Computed values

r2SCAN+U predicts that LaCo3O6 (C2/m) has an energy separation between the two highest valence bands of 0.14 eV. r2SCAN+rVV10 predicts that C18H18O4S2 (#5) has an energy separation between the two highest valence bands of 0.28 eV. r²SCAN predicts that AgAlSi3O8 (#2) has an energy separation between the two highest valence bands of 0.02 eV. r²SCAN gives RbH3As4O12 (#1) an energy separation between the two highest valence bands of 0.03 eV. r²SCAN predicts that YP3O9 (#9) has an energy separation between the two highest valence bands of 0.00 eV. r²SCAN gives Pb4P6N12S (#217) an energy separation between the two highest valence bands of 0.02 eV. r²SCAN predicts that Ba2PmSbO6 (#225) has an energy separation between the two highest valence bands of 0.00 eV. r²SCAN predicts that Rb3Ca2Cl2F5 (I4/mmm) has an energy separation between the two highest valence bands of 0.00 eV. r2SCAN+rVV10 gives C15H18N2O2 (#1) an energy separation between the two highest valence bands of 0.03 eV. r²SCAN predicts that K2ZnPd2O6 (#12) has an energy separation between the two highest valence bands of 0.00 eV. r2SCAN+rVV10 predicts that C14H28N12O10 (#2) has an energy separation between the two highest valence bands of 0.01 eV. r2SCAN+rVV10 predicts that C5H5ClN4 (#64) has an energy separation between the two highest valence bands of 0.00 eV. r²SCAN gives KCdB3O6 (#15) an energy separation between the two highest valence bands of 0.01 eV. r2SCAN+rVV10 gives SrAt2 (#164) an energy separation between the two highest valence bands of 0.20 eV. r²SCAN gives KAgBe2F6 (C2/c) an energy separation between the two highest valence bands of 0.00 eV. r²SCAN gives Bi2MgO4 (#12) an energy separation between the two highest valence bands of 0.07 eV. r²SCAN predicts that Cs3TlMo2O8 (#164) has an energy separation between the two highest valence bands of 0.51 eV. r2SCAN+rVV10 predicts that Li2TeBr6 (#162) has an energy separation between the two highest valence bands of 0.57 eV. r²SCAN predicts that K2NaPaO4 (P2/m) has an energy separation between the two highest valence bands of 0.52 eV. r2SCAN+rVV10 gives Cs2Ce2MgSe6 (#12) an energy separation between the two highest valence bands of 0.00 eV. r²SCAN predicts that BaAgScSe2S (#63) has an energy separation between the two highest valence bands of 0.10 eV. r2SCAN+rVV10 gives C7H10O4S2 (#9) an energy separation between the two highest valence bands of 0.00 eV. r²SCAN gives KPaWO6 (#74) an energy separation between the two highest valence bands of 0.04 eV. r²SCAN gives ilmenite-type LiTaO3 an energy separation between the two highest valence bands of 0.08 eV.